Simulation summary

| formula | symmetry | case | method | result |
|---|---|---|---|---|
| Zr5Pb3P | P6_3/mcm | neutral Zr vacancy (8-fold site), simulation box of 36 atoms | r2SCAN+SOC | density of states within about 0.4 eV of the Fermi level 0.564 states/eV per atom |
| Nb6RhAu | Pm-3 | neutral Nb-on-Rh antisite, simulation box of 32 atoms | HISS | density of states within about 0.4 eV of the Fermi level 0.635 states/eV per atom |
| Co6Si3Ge | Cm | - | RPA@r2SCAN | formation energy -0.13 eV per atom |
| ScTiIrNi | F-43m | neutral Sc-on-Ir antisite, 32-atom supercell, referenced to the pure elements | DFT (PBEsol) | formation energy 3.01 eV |